Calculated properties

Ba2 Ir1 Mn1 O6 (No. 225) by r2SCAN+U => avg. Bader vol. (Ba) 21.4 Å³, avg. Bader vol. (Mn) 9.0 Å³, avg. Bader vol. (Ir) 10.4 Å³, avg. Bader vol. (O) 12.3 Å³